Calculations on the (100) surface of Ag5F4Br (I4/m) (11.7 Å film) with HSE06 yield an ionization potential of 6.24 eV.